First-principles data

A sulfur-on-nitrogen substitution paired with a cadmium-on-gallium substitution in wurtzite GaN [P6$_{3}$mc] (charge +1, spin 1/2, about C1 symmetry, nucleus: Ga with 4 N at 1.92 to 1.96 Å, 5.21 Å from the atom with the most spin) was studied in DD-PBE0 on HSE06 geometries, where its ⁶⁹Ga quadrupolar coupling constant C$_{Q}$ equals -6.92 MHz and its spin-up minus spin-down electron count in the atom's Voronoi cell equals 0.002 electrons.